{"compound": "Hf3VAl2C2", "space_group": "P3m1", "system": "neutral V vacancy, 32-atom cell", "method": "r²SCAN", "density of states N(E) averaged over approximately E_F ± 0.4 eV [states/eV per atom]": 0.368}
{"compound": "Ba2PdAu6Si", "space_group": "#166", "method": "WC", "density of states N(E) averaged over approximately E_F ± 0.4 eV [states/eV per atom]": 0.379}
{"compound": "Sr2IrGa2", "space_group": "#12", "system": "point defect Ga_i[0], 30-atom simulation cell", "method": "r²SCAN", "density of states N(E) averaged over approximately E_F ± 0.4 eV [states/eV per atom]": 0.601}
{"compound": "MgCo", "space_group": "#227", "method": "EV93", "density of states N(E) averaged over approximately E_F ± 0.4 eV [states/eV per atom]": 0.970, "electron spin polarization in an energy window around E_F [%]": -54.20, "largest atomic spin magnetic moment [μB]": 1.709}
{"compound": "TaNb4VC3", "space_group": "P1", "method": "GGA-PBEsol", "density of states N(E) averaged over approximately E_F ± 0.4 eV [states/eV per atom]": 0.455}
{"compound": "La4SbTe7", "space_group": "#115", "system": "point defect I_Te (site 2 of 5), 1 in every 14 substituted", "method": "GGA-PBEsol", "density of states N(E) averaged over approximately E_F ± 0.4 eV [states/eV per atom]": 0.206}
{"compound": "MgRh2In", "space_group": "#225", "method": "DFT-LDA", "density of states N(E) averaged over approximately E_F ± 0.4 eV [states/eV per atom]": 0.378}
{"compound": "Nb10Sn7", "space_group": "#162", "system": "point defect O_i[0], 34-atom simulation cell", "method": "vdW-DF3-opt2", "density of states N(E) averaged over approximately E_F ± 0.4 eV [states/eV per atom]": 0.679}